DFT results

Compound, System, Method, Remark, C_Q(⁶⁷Zn) [MHz], η (EFG)
reduced-density amorphous InGaZnO₄ (ρ = 5.24 g cm⁻³), "Zn atom (with a share of the trapped electrons; neighbours O at 1.94 and 2.07 Å; nearest metal Ga at 2.51 Å; 1.57 Å from the defect) at an O vacancy (charge 0; the missing O was bonded to 1 In, 1 Ga and 1 Zn; nearest metals Zn at 1.6 Å, Ga at 1.8 Å, In at 2.5 Å, Zn at 2.6 Å and In at 3.1 Å)", HSE06 on r2SCAN geometries, such values missed their lab check; a learned potential made the glass, 34.7, 0.86